Simulation summary

Crystal	Symmetry	System	Method	Remark	Result
Al2Sc	Fd-3m	Sc self-interstitial, Sc-Sc dumbbell on the Sc site, approximately along ⟨1-10⟩	RPBE + dilute-defect thermodynamics	not checked against measurements	effective (Arrhenius) formation energy at 300 °C (stoichiometric crystal) 5.17 eV; effective (Arrhenius) formation energy at 300 °C (0.2 at.% excess Al) 6.09 eV; effective (Arrhenius) formation energy at 300 °C (0.2 at.% excess Sc) 4.26 eV
amorphous In-Ga-Zn-O (In:Ga:Zn = 3:2:1)	-	O atom (neighbours Ga at 1.83 Å (which has 4 O), In at 2.18 Å (5 O), In at 2.21 Å (5 O); 2.43 Å from the defect) at interstitial H (charge -1; as H on metal; nearest metals Ga at 1.6 Å, In at 2.5 Å, In at 2.7 Å, Ga at 3.2 Å and Ga at 3.3 Å)	LAK on r2SCAN geometries	such values missed their lab check; a learned potential made the glass; usually not the lowest form at this charge; includes a lasting rearrangement of the glass	quadrupole coupling C_Q of ¹⁷O 6.52 MHz; field-gradient asymmetry η 0.30
bond scission of adsorbed Al(CH3)F that gives Al(CH3)* and F* on rhodium (111)	-	-	optB88-vdW//rev-vdW-DF2	the same calculation in rev-vdW-DF2 missed its lab check	activation barrier from the adsorbed reactant 1.43 eV
Si(100)-(2×1), with one Cl on each dimer atom	-	O atom (in C3H6O2; bonded to C, and to Si of the surface) of reacted EtCOOH (inserted into a surface Si-Si bond), coverage 0.85 per nm²	r2SCAN ΔSCF on r2SCAN+rVV10 geometries	other products may be lower	core-level O 1s binding energy (from the vacuum level of the adsorbate-free surface, calibrated to one measured line) 537.20 eV